First-principles data

We ran r²SCAN on Ac3GaBr3 (Pm-3m) and found that its r2SCAN plasma frequency is 2.56 eV, its line resistivity at 8 nm linewidth and 300 K (square cross-section, r2SCAN) is 101.1 micro-ohm cm, its r2SCAN electron-phonon resistivity at 77 K in the Ziman approximation is 8.79 micro-ohm cm, its temperature coefficient of the phonon-limited resistivity at room temperature in r2SCAN is 0.34 % per K, its Drude relaxation time at room temperature (r2SCAN) is 17.5 fs and its r2SCAN electrical resistivity anisotropy ratio (max/min) is 1.

We ran r2SCAN+rVV10 on magnesium cyanamide (I-42d) and found that its crystallographic density D_x is 3.52 g/cm³, its energy relative to competing phases is 538 meV/atom and its cohesive energy (E_coh) is 5.03 eV per atom.

We ran GGA-PBEsol on PbZn2S2 (P3m1) (wavelength: 555, thickness: 200) and found that its polarization-dependent reflectance difference (555 nm) is 14 points.

When Sr2Cu2CoO2Se2 (I4/mmm) is calculated with r2SCAN, averaged at 300 K, the ⟨m_h*⟩ is 1.19 m_0.

We ran GGA-PBEsol on YCuSi (P-6m2) and found that its electrical resistivity at 300 K is 30.3 micro-ohm cm.

We ran PBEsol, quasi-harmonic to first order on Sr4Bi3 (I-43d) and found that its average linear thermal expansion coefficient at room temperature (PBEsol) is 19.1 ppm/K, its mode-averaged Grüneisen parameter at room temperature calculated with the PBEsol functional is 1.56 and its thermal pressure coefficient αK_T at room temperature (PBEsol) is 1.79 MPa/K.

We ran r2SCAN+rVV10 on LiSbS2 (C2/c) and found that its ΔH_f is -0.78 eV per atom.

When PdIn2Te3 (R-3m) is calculated with GGA-PBEsol, the theoretical E_gap is 0.00 eV.

When RaAcPtAu3 (P3m1) is calculated with isotropic Eliashberg theory in PBEsol, the isotropic Eliashberg T_c is 0.1 K.

We ran r²SCAN on BaNi2Ge (Cmcm) and found that its α_sol (flat surface) is 48 %, its plasmonic quality factor −ε_1/ε_2 at 633 nm is 0.06, its reflectance R at λ = 633 nm is 53 %, its visible light transmission (VLT) at 10 nm film thickness is 32 %, its polarization-dependent reflectance difference (633 nm) is 17 points and its ratio of the second-largest to the largest principal plasma energy is 0.92.

We ran r2SCAN, of the electrons alone, at long wavelengths on LuAlF6 (R-3) and found that its birefringence is 0.007 and its refractive index n is 1.441.

When anti-Ruddlesden–Popper Ca4As2O is calculated with r2SCAN+rVV10, the magnetic moment is 0.00 μ_B/atom.

When TcRh2 (P-3m1) is calculated with GGA-PBEsol, the resistivity of a square wire of width 8 nm at room temperature is 11.1 micro-ohm cm.

When Sr3Bi2Te2S4 (R-3m) is calculated with r2SCAN+rVV10, the mean relative phonon linewidth at room temperature (BTE, r2SCAN) is 1.7 %, the mean free path above which phonons carry half of the heat at room temperature (Boltzmann transport, r²SCAN) is 24.5 nm and the direction-averaged phonon thermal conductivity of the isotopically pure crystal at room temperature from the Boltzmann transport equation with r2SCAN is 2.29 W/m-K.

When GdZrIr2H4 (Amm2) is calculated with r²SCAN (remark: the magnetic order is undecided), the largest atomic magnetic moment is 6.88 μ_B, the net magnetization is 0.00 T, the absolute spin polarisation at the Fermi level is 0.0 % and the energy gain of the FM state over the most stable alternative spin configuration is -3 meV per magnetic atom.

When LiAsP2O7 (P-1) is calculated with at 0 K, the Pockels tensor, the maximum clamped Pockels coefficient r^S is 0.00 pm/V, the max. n³r^S/ε (ε parallel to the field) is 0.00 pm/V and the constant-strain EO figure of merit n³r in the most favorable direction is 0.0 pm/V.